{"formula": "(001)-oriented polar orthorhombic Hf₀.₅Zr₀.₅O₂ (space group Pca2_1) between short-circuited tungsten-terminated WN(0001) electrodes", "case": "8-cation-plane slab with ordered cations, WN in the NiAs structure epitaxially strained to the slab, atomically abrupt contacts, no domain walls, zero of polarization at cubic fluorite", "xc": "r2SCAN+rVV10", "remark": "not checked against measurements; the electrode is strained by up to 7.2%", "normal component of the electric field within the film (negative if directed against the polarisation) [MV/cm]": -0.3}
{"formula": "CF₂ on the (0001) face of low-quartz SiO₂ bearing 9.7 geminal silanol groups per nm²", "case": "coverage 0.70 per nm², reacted: CHOF2 (with OH from the surface, on Si)", "xc": "HSE06-D3//r2SCAN+rVV10", "remark": "the same calculation in r2SCAN+rVV10 missed its lab check; other products may be lower", "reaction energy for chemisorption from the gas, with reaction at the surface (negative = exothermic) [eV]": -1.31}
{"formula": "initially bare Si0.5Ge0.5(100), with buckled dimers (p(2×2)), after adsorbing 16.3 F per nm²", "case": "reaction F(g) → F(surface), 1.23 nm² supercell", "xc": "RPBE//r2SCAN+rVV10", "remark": "r2SCAN+rVV10 missed its lab check on metals; a rebuilt layer, which a real surface needn't reach; one random arrangement of the alloy", "mean differential reaction energy over the range from zero to this coverage [eV]": -4.87}
{"formula": "layered hexagonal (held flat) AlN with Lu on 33.3% of the cation sites", "case": "clamped to the wurtzite phase's (0001) plane at -3% biaxial strain, one quasi-random Al32Lu16N48 cell", "xc": "GGA-PBEsol", "remark": "not checked against measurements", "ΔE vs. wurtzite film [meV per formula unit]": 494.8}
{"formula": "the aqueous cleavage of the Ge-O bond of GeCl(OH)2-OGeH3 (a cluster model of GeO2) by OH⁻", "case": "3 further explicit waters, etchant at 1 mol/L, associative path", "xc": "ωB97M-V/C-PCM//B3LYP-D4", "remark": "this method missed its lab check; the change with temperature is unreliable", "base-10 logarithm of the per-bond Eyring rate in s⁻¹ at 80 °C and an etchant concentration of 1 mol L⁻¹": 3.3}
{"formula": "amidinate adlayer of MeC(NMe)2 on NiAl(110) terminated by both Al and Ni", "case": "1.64 nm² cell, Me-amd: N,N'-dimethylacetamidinate", "xc": "RPBE//rev-vdW-DF2", "remark": "not checked against measurements; the surface itself rearranges; at best metastable in rev-vdW-DF2; a forced packing, past saturation", "integral formation energy per adsorbate at 4.9 nm⁻² coverage, vs. CH₄(g), NH₃(g) and H₂(g) [eV]": 7.64}
{"formula": "SiI₂OCH₃_ads → SiIOCH₃_ads + I_ads on silicon-terminated NbSi₂(101̄2)", "xc": "RPBE//rev-vdW-DF2", "intrinsic activation energy of the surface step, from the adsorbed reactant [eV]": 0.18}
{"formula": "ferroelectric orthorhombic (Pca2_1) ZrO₂ with 1.56% uncompensated oxygen vacancies (per O site)", "case": "stress-free Zr₃₂O₆₃ cell, monodomain, 1 = long axis, 3 = polarization direction with fluorite as the nonpolar reference", "xc": "r2SCAN+rVV10", "remark": "not checked against measurements", "elastic modulus C44 [GPa]": 87, "elastic modulus C55 [GPa]": 90, "elastic modulus C66 [GPa]": 127}
{"formula": "one Hf solute atom at a top-plane substitutional site of the Ir(211) stepped surface", "xc": "rev-vdW-DF2", "remark": "this method missed its lab check on pure metals", "E_f(Hf_Ir) with respect to solid Hf and Ir [eV]": -2.92, "energy of the impurity at this site relative to the same kind of site 4.6 Å deep (negative means more stable here) [eV]": -0.65}
{"formula": "a-In–Ga–Zn–O with cation ratio In:Ga:Zn = 4:2:3", "case": "In atom (neighbours O at 2.06, 2.17, 2.18 and 2.31 Å; nearest metal Zn at 3.01 Å; 2.12 Å from the defect) with the most spin in its sphere at an O vacancy (charge +1; the missing O was bonded to 3 In and 1 Zn; nearest metals Zn at 2.0 Å, In at 2.1 Å, In at 2.5 Å, In at 3.0 Å and Zn at 3.6 Å)", "xc": "LAK on r2SCAN geometries", "remark": "not checked against measurements; a learned potential made the glass; it may ionize in a larger cell; the isotropic part lacks core polarization; this form is never the stable one in HSE06", "¹¹⁵In hyperfine tensor average (A_xx + A_yy + A_zz)/3 [MHz]": 2436, "¹¹⁵In hyperfine interaction along the principal axis of weakest coupling [MHz]": 2384, "intermediate-magnitude principal value of the ¹¹⁵In hyperfine tensor [MHz]": 2388, "¹¹⁵In hyperfine interaction along the principal axis of strongest coupling [MHz]": 2538}
{"formula": "WS₂ (2H, freestanding monolayer, 4% biaxial tension) with Nb in place of one W atom", "xc": "dielectric-dependent range-separated hybrid r2SCAN", "remark": "depends on the cell's size; a charge is only barely stable; such values missed their lab check", "(+1/0) CTL above the VBM [eV]": 0.06, "donor ionization energy (+1/0) [eV]": 1.84, "position of the +1/0 defect transition level relative to E_vac [eV]": -6.10}
{"formula": "gas-phase dissociation InMe2(SiMe3)⁺ → InMe(SiMe3) + CH3⁺", "xc": "ωB97M-V//ωB97X-D3(BJ)", "remark": "not checked against measurements", "ΔE of dissociation at 0 K [eV]": 5.16}
{"formula": "3-cation-layer brookite TiO₂(001) slab in vacuum", "case": "hkl relative to a 9.2 Å × 5.4 Å × 5.1 Å cell, unpassivated", "xc": "HSE06 on r2SCAN+rVV10 geometries", "remark": "this method missed its lab check; it may have no barrier to the lower form; only metastable; the k-mesh can miss a band edge", "ionization energy from the bulk VBM averaged over both surfaces [eV]": 8.20}
{"formula": "w-AlN", "case": "H-vacancy pair (Hᵢ–Vac_Al), defect charge 0, Cs point symmetry", "xc": "HSE06 at r2SCAN's lattice", "remark": "the ground state's spin is unsure", "H-N bond distance at the defect site [angstrom]": 1.026, "H···A distance (A = nearest acceptor faced by the defect H, here N) [angstrom]": 2.429}
{"formula": "an isolated pair of neutral Be and Ti atoms", "case": "lowest electronic state found, relative to the separate atoms", "xc": "scalar-relativistic CCSD(T)", "remark": "not checked against measurements", "pair potential V(r) at r = 1.3 Å [eV]": 6.225, "pair potential V(r) at r = 1.4 Å [eV]": 4.632, "pair potential V(r) at r = 1.5 Å [eV]": 3.513, "pair potential V(r) at r = 1.6 Å [eV]": 2.695, "pair potential V(r) at r = 1.8 Å [eV]": 1.517, "pair potential V(r) at r = 2 Å [eV]": 0.679}
{"formula": "interstitial O in amorphous In-Ga-Zn oxide (In:Ga:Zn = 1:3:2)", "case": "at a site where it rests at charge 0 as a peroxide ion, with O bonded to Ga at 1.92 Å, Zn at 2.12 Å, and O bonded to Ga at 1.89 Å, Zn at 2.00 Å, Fermi level at the conduction band minimum, against ½O2", "xc": "HSE", "remark": "a learned potential made the glass; not checked against measurements, and a related check on crystals missed; a single hole may be bound too weakly; one site in one model", "E^f (q = -1) [eV]": 0.23}
{"formula": "dissociative electron attachment to gas-phase Al(OH₂) giving Al⁻ + H₂O", "xc": "CCSD(T)//ωB97X-D3(BJ)", "remark": "not checked against measurements; a structure keeps a stray imaginary mode; the neutral has a lower form", "thermodynamic threshold energy at 0 K [eV]": -0.12}
{"formula": "monoclinic HfO₂", "sg": "P2₁/c, no. 14", "case": "O vacancy defect (Vac_O), ground-state configuration in each charge state", "xc": "DD-r2SCAN", "remark": "the supercell may bias an open shell's anisotropy; not checked against measurements", "strain derivative of the defect formation energy, dE_f/dε, for biaxial tension in the (001) plane, q = +1, E_F at the VBM [meV/%]": 44, "linear coefficient of E_f(ε) for uniaxial stress in the [100] direction, ε > 0 in tension, charge state +1, ε_F at the VBM [meV/%]": 38}
{"formula": "gas-phase dissociative ionization e⁻ + YHEt2 → YEt2 + H⁺ + 2 e⁻", "xc": "PBE0-D3(BJ)//ωB97X-D3(BJ)", "remark": "not checked against measurements", "thermodynamic threshold energy at 0 K [eV]": 16.61}
{"formula": "splitting of adsorbed SiC into C and Si adatoms on Al/Co-terminated CoAl(110)", "xc": "rev-vdW-DF2", "length of the breaking C-Si bond in the transition state [angstrom]": 2.39, "TS imaginary mode frequency with a frozen slab (absolute value) [cm⁻¹]": 139, "q_Bader(ads) at the TS [e]": -0.95, "ZPVE correction to the forward barrier height [eV]": -0.03}
{"formula": "bond scission of adsorbed CH₃NCHO that gives CH₃NCO* and H* on copper (111)", "xc": "rev-vdW-DF2", "length of the breaking C-H bond in the transition state [angstrom]": 1.71, "TS imaginary mode frequency with a frozen slab (absolute value) [cm⁻¹]": 619, "q_Bader(ads) at the TS [e]": -0.60, "ZPVE correction to the forward barrier height [eV]": -0.20}
{"formula": "oxygen vacancy in amorphous In–Ga–Zn–O (In:Ga:Zn = 2:1:3)", "case": "N = 162 atoms, sample 3", "xc": "HSE06 (relaxed in HSE06)", "remark": "a learned potential made the glass; not checked against measurements; a lower path may be missing", "macroscopic migration barrier, highest saddle on the easiest long-range path minus deepest-site energy, q = +2 [eV]": 1.43}
{"formula": "sigma-3 [11̄0] tilt boundary joining the (332̄) plane of one bcc Mo grain to the (1̄ 1̄ 14) plane of the other", "xc": "r²SCAN", "minimum Mo-Mo distance [angstrom]": 2.47}
{"formula": "the gas-phase abstraction SiH2Cl2 + H → SiHCl2 + H2", "xc": "ωB97X-D3(BJ)", "activation entropy ΔS‡ at 298 K and 1 bar for the doublet pathway from isolated reactants [J/(mol K)]": -81.3, "zero-point energy correction to the activation enthalpy from separated reactants (doublet pathway) [kJ mol⁻¹]": -3.7}
{"formula": "gas-phase reaction TeMe(NHtBu) → TeMe + NHtBu", "xc": "PBE0-D3(BJ)", "remark": "not checked against measurements; spin-orbit coupling is treated only roughly", "bond dissociation enthalpy (BDE) at 298 K [kJ mol⁻¹]": 194.5, "reaction entropy at 298 K and 1 bar [J/(mol K)]": 172}
{"formula": "H interstitial in 2:2:1 (In:Ga:Zn) amorphous In-Ga-Zn oxide", "case": "mean across sites, E_F at CBM, reservoir ½H₂", "xc": "HISS", "remark": "a learned potential made the glass; not checked against measurements; some of its traps are shallow in r2SCAN, and may ionise in a larger cell", "E^f (q = -1) [eV]": 0.39}
{"formula": "amorphous Ga-Zn oxide (Ga:Zn = 5:1)", "case": "O atom (bonded to 2 Ga and 1 Zn; 2.82 Å from the defect) at an O vacancy (charge 0; the missing O was bonded to 3 Ga; nearest metals Ga at 1.5 Å, Ga at 1.9 Å, Ga at 2.5 Å, Ga at 3.1 Å and Ga at 3.5 Å)", "xc": "r²SCAN", "remark": "not checked against measurements; a learned potential made the glass; with the core hole its sign may differ", "initial-state O 1s core-level binding energy shift relative to the O average in the defect-free film [eV]": -0.19, "ΔE_B(O 1s, initial state) with respect to the same site in the defect-free cell [eV]": -0.08}
{"formula": "pristine cobalt (0001) substrate", "case": "C atom (in C6H5S; bonded to 2 C and S, and to Co of the surface) of reacted PhSH (split into C6H5S (on Co) and H (on Co)), adsorbed at an areal density of 1.19/nm²", "xc": "RPBE ΔSCF on r2SCAN+rVV10 geometries", "remark": "its lab check passed, but had no case like this; other products may be lower", "binding energy E_b of the carbon 1s level with respect to the Fermi energy after calibration to one experimental line [eV]": 284.63}
{"formula": "amorphous InGaZnO4", "case": "Ga atom (bonded to 4 O; 2.87 Å from the defect) at an O vacancy holding one H (charge -1; as H on metal; the missing O was bonded to 2 In and 1 Zn; nearest metals In at 2.0 Å, In at 2.1 Å, Zn at 2.4 Å, Ga at 2.8 Å and Ga at 2.9 Å)", "xc": "HSE06 on r2SCAN geometries", "remark": "such values missed their lab check; a learned potential made the glass; metals trap two of the electrons, and in HSE06 such forms are almost never as stable as charge +1; the sign means little, as η is near 1", "⁷¹Ga C_Q [MHz]": -9.2}
{"formula": "SiHCH₃* fragmentation step giving CH₃* + SiH* on an Ni(111) slab", "xc": "harmonic transition-state theory on optB88-vdW//rev-vdW-DF2", "remark": "the same calculation in rev-vdW-DF2 missed its lab check on barriers", "log10 k_f(200 °C) in s⁻¹": 1.9, "log10 k_f(300 °C) in s⁻¹": 3.7, "log10 k_f(400 °C) in s⁻¹": 5.0, "log10 of the site-normalized backward rate constant in s⁻¹ at unit coverages, 300 °C": 8.1}
{"formula": "ZrO₂ (polar orthorhombic Pca2₁) doped with Ga on 6.25% of the cation sublattice and charge-balanced by vacancies on 1.56% of O sites", "case": "(111) film, +2% epitaxial strain, one Zr₃₀Ga₂O₆₃ SQS supercell", "xc": "r2SCAN+rVV10", "mean q_B(Ga) [e]": 2.00, "mean q_B(Zr) [e]": 2.69, "mean q_B(O) [e]": -1.34}
{"formula": "conversion of aqueous [Zn(H₂O)₆]²⁺ to [Zn(C₂H₂N₃)(H₂O)₅]⁺ by uptake of C₂H₂N₃⁻ and loss of H₂O", "case": "ligand, in any protonation state: 1,2,3-triazole", "xc": "ωB97M-V/SMD//B3LYP-D4 with no outer waters", "remark": "this method missed its lab check; the method's mean absolute error on like measurements is 8.1 log units", "binding constant expressed as log10 K at 25 °C": 8.7, "standard Gibbs energy of reaction (Δ_rG°) at 25 °C [kJ mol⁻¹]": -49.4}